formula & symmetry & case & method & remark & result \\
\hline
CdI2-type SiS$_2$ & - & C incorporated on the S sublattice, 1/48 substitution & optB88-vdW & doubtful: it includes the strain energy of another functional's geometry & energy of substitution 4.22 eV \\
Fe$_2$PdAl$_2$B$_2$ & Cmmm & (100) surface, slab thickness = 5.8 Å & HISS & - & calculated electronic band gap 0.00 eV \\
SrLa$_2$ & P$\bar{3}$m1 & - & r2SCAN+SOC & - & DOS near E$_F$ (about ±0.2 eV) 1.354 states/eV per atom; Fermi-surface average of v$_F$ 2.379 10⁵ m/s \\
CeAgAs$_2$ & P4/nmm & (100) surface, slab thickness = 6.1 Å & PBEsol+SOC & - & WF 3.94 eV \\
MnAl & Pm$\bar{3}$m & (110) surface, slab thickness = 14.4 Å & PBEsol & - & total magnetic moment per atom 1.06 μB per atom \\
Zr4MnRh3 & P4/mmm & (110) surface, 4.6 Å film & MACE-MPA-0 (machine-learned potential) & - & surface energy per unit area 1.44 J/m^2 \\
Sn$_3$Si$_5$CGe$_7$ & Cm & neutral missing Si atom (site 3 of 5), 48-atom supercell, referenced to the pure elements & rSCAN & doubtful: it includes the strain energy of another functional's geometry & energy of formation 2.84 eV \\
FrNbF$_6$ & R$\bar{3}$ & (11$\bar{2}$0) surface, slab thickness = 4.1 Å & HSEsol & - & calculated minimum direct band gap 7.604 eV \\
Ag$_6$SnSb & P$\bar{6}$m2 & - & PBEsol & - & volume 18.4 Å^3/atom \\
CuIn & P63/mmc & Sn substituting for In, 1 in 12 & N12 & doubtful: it includes the strain energy of another functional's geometry & energy of substitution -0.14 eV \\
WCo$_4$NiSi$_9$ & R3m & neutral missing Si atom (site 2 of 9), 45-atom simulation cell & HSE06 & - & DOS near E$_F$ (about ±0.4 eV) 0.253 states/eV per atom \\
Co$_4$Cu$_3$ & R$\bar{3}$m & (11$\bar{2}$0) surface, slab thickness = 6.2 Å & PBEsol & - & total magnetic moment per atom 0.97 μB per atom \\
Mo$_4$BSi & P4/mcc & - & HSE06 & doubtful: it includes the strain energy of another functional's geometry & E$_{form}$ -0.30 eV atom⁻¹ \\
FeCo$_5$Ni$_2$ & I4/mmm & - & EAM (force field) & - & G$_H$ 61.60 GPa; Hill Young's modulus E$_H$ 164.9 GPa; stiffness matrix element C11 209.1 GPa; stiffness matrix element C12 149.2 GPa; stiffness matrix element C13 153.8 GPa; stiffness matrix element C33 202.8 GPa \\
MoSeTe & Pnnm & sheet, 3 layers & PBEsol & - & ionization energy 4.95 eV \\
Ba2Au2Sn & Immm & (010) surface, 9.6 Å film & r2SCAN+SOC & doubtful: it includes the strain energy of another functional's geometry & surface energy per unit area 0.49 J/m^2 \\
Hf$_4$TiSSe$_9$ & Cm & 2D slab, number of layers: 1 & optB88-vdW & - & ionization energy 5.70 eV \\
Pd$_5$ZnP & P4/mmm & neutral Pd self-interstitial, 28-atom supercell, referenced to the pure elements & SevenNet-0 (machine-learned potential) & - & energy of formation 1.68 eV \\
Ca$_2$GaAl$_2$ & C2/m & - & HSE06 & - & calculated electronic band gap 0.00 eV \\
Mg3Pt12Ge & P4/mmm & Cd substituting for Mg (site 1 of 2), 1 in 6 & PBEsol & - & DOS near E$_F$ (about ±0.4 eV) 0.690 states/eV per atom \\
CaMn$_4$Al$_8$ & I4/mmm & neutral missing Mn atom, 26-atom supercell, referenced to the pure elements & HSE06 & doubtful: it includes the strain energy of another functional's geometry & energy of formation -6.90 eV \\
BeHgS$_2$ & R3m & (11$\bar{2}$0) surface, slab thickness = 5.6 Å & LDA+SOC & - & electron affinity 4.55 eV \\
Sr$_2$MgSb$_2$ & Cmc2$_1$ & - & LDA & doubtful: it includes the strain energy of another functional's geometry & E$_{form}$ -0.97 eV atom⁻¹ \\
SrNiTeO$_6$ & P312 & - & SevenNet-0 (machine-learned potential) & - & lowest optical-branch frequency at the BZ center (negative for an imaginary mode) 99.58 1/cm \\
CaNiGe & P4/nmm & (100) surface, slab thickness = 12.4 Å & HISS & doubtful: it includes the strain energy of another functional's geometry & surface energy per unit area 0.90 J/m^2 \\
TiPSe & Immm & (001) surface, 12.0 Å film & r²SCAN & - & DOS near E$_F$ (about ±0.2 eV) 0.403 states/eV per atom \\
H$_2$MnP$_2$O$_7$ & C2/c & Au incorporated on the Mn sublattice, 1/4 substitution & LDA+U & doubtful: the moment doesn't fit the electron count, so bands are partly filled on this k-mesh & total magnetic moment per cell 14.31 μ_B; largest atomic spin magnetic moment 4.590 μ_B \\
Ga$_4$Al$_2$N$_5$P & Cm & neutral P-on-Ga antisite (site 4 of 4), 36-atom supercell, referenced to the pure elements & LDA & doubtful: it includes the strain energy of another functional's geometry & energy of formation 3.44 eV \\
V$_{10}$Mo & C2/m & - & PBEsol & - & volume 13.1 Å^3/atom \\
Hf$_3$Si$_2$ & P4/mbm & Co incorporated on the Si sublattice, 1/12 substitution & r2SCAN-L & doubtful: it includes the strain energy of another functional's geometry & energy of substitution 1.69 eV \\
CsKS & P4/nmm & - & HSE06 & - & calculated widest DOS gap near the Fermi level E$_F$ 3.307 eV; calculated HOMO-LUMO energy gap ΔE$_{HL}$ 3.307 eV \\
CdZn$_4$Se$_4$Te & I$\bar{4}$m2 & (100) surface, slab thickness = 6.2 Å & PBEsol & - & electron affinity 3.90 eV \\